Simulation summary

| crystal | space group | method | shear modulus [GPa] | Young's modulus [GPa] |
|---|---|---|---|---|
| BiK3O | No. 8 | r²SCAN+rVV10 | 9 | 22 |